At the PET-OMat-S (machine-learned potential) level, In2BAlAs4 in No. 156 shows a bulk modulus of 61 GPa.
According to PBEsol, In4Cl3Br in No. 123 (at 4.5 GPa) has a cell length a of 3.636 Å, a unit-cell parameter c of 14.42 Å, a volumetric mass density of 5.622 g/cc, an average nearest-neighbor distance ⟨d_NN⟩ of 3.127 Å, a min. In–1NN distance of 3.114 Å and a first-shell In bond distance (max.) of 3.860 Å.
According to rigid-ion Morse (force field), SiO2 in No. 180 (+1% biaxial strain in the (10-10) plane) has a total energy per atom referenced to zero strain of 1.836 meV/atom and an average in-plane normal stress (+ tensile, − compressive) of 2.113 GPa.
According to PBEsol, CdZn3SeTe3 in No. 156 has a calculated bandgap energy of 0.22 eV.
According to PBE, PbSiC2 in No. 160 (-3% biaxial strain in the (0001) plane) has an ε_zz (z normal to the (0001) plane) of 1.026 %.
According to rev-vdW-DF2, TaN in No. 194 has a lowest optical phonon frequency at Γ (imaginary shown as negative) of 120.4 cm^-1.
At the PET-MAD-S 1.6 (machine-learned potential) level, SnGeSi14 in P-42m (-4.5% uniaxial strain along [100]) shows a total energy per atom referenced to zero strain of 12.42 meV/atom and a uniaxial stress (+ tensile, − compressive) of -4.067 GPa.
According to PBEsol, Hg4SeTe3 in No. 160 (-3% biaxial strain in the (0001) plane) has an ε_zz (z normal to the (0001) plane) of 2.610 %.
At the r²SCAN+rVV10 level, Pb2SnHf3O9 in No. 164 shows a calculated bandgap energy of 2.54 eV.
According to mBJ, Mg2ZnO3 in P3m1 (-2.4% biaxial strain in the (0001) plane, other dimensions held) has a conduction-band effective mass of 0.46 mₑ.
According to vdW-DF-cx, TlAlSb2 in P-4m2 has a volume of 33.6 A^3/atom.
According to LDA, IF3 in Cmc21 (+4.5% shear strain between [001] and [010]) has a conduction-band effective mass of 3.07 mₑ.